Calculated properties

crystal, theory, remark, result
a-Ge33Te16Se51, r2SCAN with HSE06's shift, a learned potential made the glass, refractive index at 1550 nm 2.883
a-Si0.39Al0.3La0.19Ta0.12O1.32N0.33, DFT-HSE06, a learned potential made the glass, theoretical gap with tail states 4.41 eV
amorphous 44.9Al2O3·55.1TiO2, r2SCAN+rVV10, a learned potential made the glass, density 3.569 g/cm³; Young's modulus 153 GPa; mean coordination of the cations 5.10; mean bond length 1.876 Å; formation energy -3.25 eV/atom
amorphous 43.1Al2O3·46.2SiO2·10.8P2O5, r2SCAN with HSE06's shift, a learned potential made the glass, theoretical Tauc gap 6.32 eV; refractive index at 633 nm 1.561
amorphous 22.2Ga2O3·16.7In2O3·33.3SnO2·27.8ZnO, r2SCAN+rVV10, a learned potential made the glass, density 6.123 g/cm³; Young's modulus 117 GPa; mean coordination of the cations 5.10; mean bond length 2.029 Å; formation energy -1.82 eV/atom
amorphous Al88Y12 oxide, DFT-r2SCAN, a learned potential made the glass, static dielectric constant 9.42
amorphous Hf40Zr39Ta21 oxide, DFT-r2SCAN, a learned potential made the glass, static dielectric constant 20.5
amorphous 58La2O3·42Nb2O5, r2SCAN+rVV10, a learned potential made the glass, density 5.676 g/cm³; Young's modulus 72.6 GPa; mean coordination of the cations 6.65; mean bond length 2.317 Å; formation energy -3.42 eV/atom